crystal  case  theory  remark  result
Al(N(CH3)2)(acac) adsorbed on Al/Sc-terminated Al3Sc(111)  acac: acetylacetonate  RPBE//rev-vdW-DF2  the same calculation in rev-vdW-DF2 missed its lab check  E_form (ref. Al(s), CH4(g), H2O(g), NH3(g), H2(g)) 6.63 eV
Cl occupying the oxygen site in underdense a-InGaZnO4 (ρ = 5.53 g cm⁻³)  relative to half a molecule each of Cl2 and O2, electron chemical potential at the CBM, O site with original nearest neighbours Ga at 1.81, 1.90 Å and In at 2.14 Å  r2SCAN  a learned potential made the glass; not checked against measurements; one site in one model; the ion has left its site, so it's more like an interstitial near a neutral vacancy  defect formation energy, q = -1 2.70 eV